LaCd$_{2}$ZnP$_{3}$ (P6$_{3}$/mmc) by r²SCAN+rVV10 → energy of formation -0.69 eV/atom
CaGe(BF4)Cl3 (R-3) by r²SCAN+rVV10 → energy of formation -2.56 eV/atom
Ag$_{2}$MgGeO$_{4}$ (I$\bar{4}$) by r2SCAN → energy of formation -1.48 eV/atom
ZnB4P4 (R3m) by r2SCAN → energy of formation -0.25 eV/atom